DFT results

* amorphous 2:1:3 indium-gallium-zinc oxide, O atom (neighbours Zn at 1.98 Å (which has 4 O), In at 2.05 Å (4 O), In at 2.22 Å (6 O); 2.28 Å from the defect) at an O vacancy (charge +2; the missing O was bonded to 3 In and 1 Zn; nearest metals Zn at 2.1 Å, In at 2.2 Å, In at 2.4 Å, In at 2.6 Å and In at 3.5 Å), 1 eV broadening, energies calibrated against the measured ZnO peak: LAK with a full core hole on r²SCAN geometries (remark: not checked against measurements; a learned potential made the glass; includes a lasting rearrangement of the glass) peak cross-section of the O K-edge absorption (1st of 4 peaks) 0.83 Mb, peak cross-section of the O K-edge absorption (2nd of 4 peaks) 1.10 Mb, peak cross-section of the O K-edge absorption (3rd of 4 peaks) 0.57 Mb, peak cross-section of the O K-edge absorption (4th of 4 peaks) 0.41 Mb
* a free-standing (001) film of 6 cation layers cut from antipolar orthorhombic (Pbca) HfO2, indexed on a 10.0 × 5.2 × 5.0 Å cell, bare, doped with 1 La for Hf and 1 interstitial H per 52 Å² cell, dopants in the second cation layer: r²SCAN+rVV10 (remark: not checked against measurements; includes a move of the H to the surface) mean effective coordination number of La 6.2, mean bond length of La 2.430 Å, mean Bader charge of La 2.15 e, shortest distance from La to H 3.39 Å, mean change in the bond vectors far from the dopants 0.01 Å
* fluorinated (001) surface of monoclinic HfO$_{2}$ with a bridging F coverage of 7.6 nm⁻², F atom (bonded to 3 Hf of the surface) of reacted F2 (split into 2 × F (on Hf)), areal coverage of 0.95 per square nanometer: HSE06 ΔSCF on r²SCAN+rVV10 geometries (remark: its lab check passed, but had no case like this; one of several forms of this termination; the surface is metastable, as it has a lower form; other products may be lower) core-level F 1s binding energy (from the vacuum level of the adsorbate-free surface, calibrated to one measured line) 691.49 eV
* F-for-O substitution in amorphous In-Ga oxide with 1 In to every 1 Ga, fourfold O site in the pristine host, with Ga at 2.02 Å and In at 2.09, 2.17 and 2.33 Å: HSE06 (relaxed in HSE06) (remark: a learned potential made the glass; not checked against measurements; one site in one model) Fermi level, counted upwards from the conduction band minimum, at which the ion takes two electrons and parts into a neutral O vacancy and a distant ion (charge +1) 0.14 eV
* gas-phase reaction SnCl$_{2}$ + CH$_{3}$C(O)OH → Sn(CH$_{3}$C(O)O)Cl + HCl: ωB97M-V//ωB97X-D3(BJ) (remark: this method missed its lab check on activation energies) activation enthalpy at 298 K (from separated reactants, singlet path) -2.9 kJ/mol
* zincblende gallium arsenide, nitrogen interstitial defect (N$_{\mathrm{i}}$), ground-state configuration in each charge state: DD-r²SCAN (remark: the spin is unsure) lowest principal value of the elastic dipole (positive if it expands the crystal) (charge +1, Fermi level at the valence band top) -4.5 eV, middle principal value of the elastic dipole (positive if it expands the crystal) (charge +1, Fermi level at the valence band top) 7.9 eV, highest principal value of the elastic dipole (positive if it expands the crystal) (charge +1, Fermi level at the valence band top) 14.1 eV
* a bilayer of SnSSe (Se-Sn-S from the bottom) on HfSe2 in AbC AcB stacking, sites lettered from the bottom, anions in capitals, strained to a common lattice: optB86b-vdW (remark: not checked against measurements) valence band maximum relative to the vacuum above -5.955 eV, conduction band minimum relative to the vacuum above -5.582 eV
* monoclinic ZrO$_{2}$(001) hydroxylated to 7.5 bridging OH/nm², reaction O-H* + WF6 → O-WF5* + HF (first ligand exchange), periodic cell with a 1.07 nm² cross section: r²SCAN+rVV10 highest occupied level of the slab (after the step, with any gaseous product gone, relative to vacuum) -8.01 eV, lowest unoccupied level of the slab (after the step, with any gaseous product gone, relative to vacuum) -4.52 eV, change in the cell's outward dipole (after the step, with any gaseous product gone, from the surface before the step) -0.56 e Å
* hexagonal gallium nitride, tantalum at the gallium position (Ta$_{\mathrm{Ga}}$), charge +1, spin 1/2, about Cs symmetry, nucleus: Ga with 4 N at 1.92 to 1.96 Å, 3.27 Å from the atom with the most spin, mean of 2 alike: PBEsol on HSE06 geometries quadrupole coupling eQVzz/h of ⁶⁹Ga 13.7 MHz, net spin on the atom (in its Voronoi cell) 0.017 electrons
* perovskite CaTiO3 with 4 Na for Ca and 4 Ta for Ti in 8 formula units, one quasi-random cell, stress-free, space group P1, pseudocubic axes a ≤ b ≤ c: LDA (remark: not checked against measurements; the perovskite cell's tilts and polarity may come from its cation order) mean bond angle at the anions that join octahedra 153.7 degrees, largest deviation of a cell angle from 90° 1.2 degrees
* diffusion of the pair of substitutional S and a vacancy on Ru sites along the Σ5 (310)[001] symmetric tilt grain boundary in CsCl-type RuAl: PBEsol (remark: not checked against measurements; may depend on the cell's width; the defect's lowest form includes an antisite, and might come apart) segregation energy from the same defect in bulk RuAl (negative if bound) -2.52 eV
* a-In$_{2}$O$_{3}$, hydroxyl's O at interstitial H (charge +1): LAK with a full core hole on r²SCAN geometries (remark: such values missed their lab check; a learned potential made the glass; some sites aren't minima in HSE06; some sites include a lasting rearrangement of the glass) shift of the onset of the O K-edge absorption (relative to the same atom without the defect, mean over 29 sites) 2.19 eV, shift of the onset of the O K-edge absorption (relative to the same atom without the defect, lowest of 29 sites) 1.52 eV, shift of the onset of the O K-edge absorption (relative to the same atom without the defect, highest of 29 sites) 2.64 eV, scatter (1σ) of the shift of the onset of the O K-edge absorption (over 29 sites) 0.28 eV, shift of the onset of the O K-edge absorption (relative to the same atom without the defect, mean over the 6 sites where it's bonded to 2 In) 2.06 eV, shift of the onset of the O K-edge absorption (relative to the same atom without the defect, mean over the 22 sites where it's bonded to 3 In) 2.22 eV
* amorphous In-Ga-Zn oxide (In:Ga:Zn = 1:2:1), Zn atom (bonded to 4 O at 1.92 to 2.21 Å), defect-free, quenched sample 8: LAK on r²SCAN geometries (remark: such values missed their lab check; a learned potential made the glass) quadrupole coupling C_Q of ⁶⁷Zn 33.2 MHz
* Cd-substituted ZnO in the layered hexagonal phase, kept flat, with Cd at 8.33% cation-site occupancy, film constrained in plane to the (0001) net of the wurtzite phase, equibiaxial strain +3%, alloy modeled by one Zn$_{44}$Cd$_{4}$O$_{48}$ SQS: LDA (remark: not checked against measurements) lattice constant a 3.314 Å, lattice constant c 4.625 Å
* Ru(0001), with a quarter layer of O in hcp hollows (2×2), O atom (in C12H9Co2O6; bonded to C, and to Ru of the surface; O-C 1.24 Å, O-surface Ru 2.19 Å; one of 2 alike) of reacted dicobalt hexacarbonyl tert-butylacetylene (split into C12H9Co2O6 (on O and Ru) and H (on Ru)), coverage 0.57 per nm²: r²SCAN ΔSCF on r²SCAN+rVV10 geometries (remark: not checked against measurements; other products may be lower) core-level O 1s binding-energy shift (relative to O bonded to C in gaseous CCTBA, after adding the adsorbate-free surface's work function) -3.45 eV, initial-state part of the O 1s shift (relative to O bonded to C in gaseous CCTBA, after adding the adsorbate-free surface's work function) -0.50 eV, final-state (screening) part of the O 1s shift (relative to O bonded to C in gaseous CCTBA, after adding the adsorbate-free surface's work function) -2.95 eV
* amorphous Ga-Zn-O with Ga:Zn = 2:1, Zn atom (bonded to 5 O at 2.03 to 2.17 Å), defect-free, melt-quenched sample 3: r²SCAN with semicore states (remark: such values missed their lab check; a learned potential made the glass) quadrupole coupling C_Q of ⁶⁷Zn 19.9 MHz